{"formula": "zinc-blende GaP", "sg": "F-43m", "case": "Te on P's site next to a vacancy of Ga, charge -2, atom: P with 3 Ga at 2.31 to 2.32 Å, 2.2 Å from the defect", "xc": "PBEsol ΔSCF on r2SCAN geometries", "remark": "such values missed their lab check, which had only other elements; one k-point can split like atoms by about 0.3 eV", "ΔBE(P 2p) vs. defect-free bulk [eV]": -1.27}